Simulation summary

WC run on Cs2AgTlCl6 (P4/mmm) finished: density of states within about 0.2 eV of the Fermi level = 0.134 states/eV per atom
r²SCAN+rVV10 run on SbZn3 (Pm-3m) finished: density of states within about 0.2 eV of the Fermi level = 0.306 states/eV per atom, mean Fermi velocity = 12.71 10⁵ m/s
DFT-LDA run on CdSn3O4, 2D sheet, uniaxial strain of +2% in the sheet plane, transverse to the shortest primitive vector (remark: doubtful) finished: ionization energy = 4.50 eV
DFT-LDA run on Sb2S3 (R-3m) (remark: without LO-TO splitting) finished: highest zone-center phonon frequency = 290 cm-1